Simulation summary

monoclinic Np2Mo3Si4 [P21/c]; r2SCAN; Drude plasma energy ħΩ_p 2.02 eV; rms electron group velocity at EF 2.18 ×10⁵ m/s; ρλ 28.7 ×10⁻¹⁶ Ω m²; lowest Drude plasma frequency 1.79 eV; maximum plasma energy ħω_p 2.22 eV; product of bulk resistivity and mean free path (ρ0λ) along the optimal axis 24.7 ×10⁻¹⁶ Ω m²
Ag2AlBSe4 [I-4]; r2SCAN; energy separation between the two highest valence bands 0.29 eV
C18H18ClNO [P-1]; r2SCAN+rVV10 shifted to the HSE06 gap; RI (long-wavelength limit) 1.79; high-frequency dielectric constant ε∞ 3.21; refractive index at 589 nm 1.85; long-wavelength Δn 0.255; optical birefringence at 589 nm 0.318; Abbe number 18
tetragonal Sr2In5Sn [I4mm]; r2SCAN (remark: metallic, and in good metals electrons carry most of the heat); bulk-to-shear modulus ratio 1.56; compressional wave velocity 3.15 km s⁻¹; shear wave velocity 1.85 km s⁻¹; Debye velocity 2.05 km s⁻¹; ΘD 197 K; minimum lattice thermal conductivity 0.40 W/m-K